First-principles data

DFT (r2SCAN) gives tetragonal LaRuGe3 in I4mm, #107 a mean phonon frequency (La) of 103 cm-1, a mean phonon frequency (Ru) of 190 cm-1 and a mean phonon frequency (Ge) of 155 cm-1. r²SCAN+rVV10 gives triclinic CH2N4 in P1, #1 a mean phonon frequency (C) of 892 cm-1, a mean phonon frequency (H) of 1657 cm-1 and a mean phonon frequency (N) of 714 cm-1. DFT (r2SCAN) predicts that Sr3BiO3Cl3 in Pnma has a mean phonon frequency (Sr) of 127 cm-1, a mean phonon frequency (Bi) of 113 cm-1, a mean phonon frequency (O) of 383 cm-1 and a mean phonon frequency (Cl) of 139 cm-1. r²SCAN+rVV10 gives Ag2HgSnSeS3 in Cm a mean phonon frequency (Ag) of 69 cm-1, a mean phonon frequency (Hg) of 54 cm-1, a mean phonon frequency (Sn) of 140 cm-1, a mean phonon frequency (Se) of 144 cm-1 and a mean phonon frequency (S) of 243 cm-1.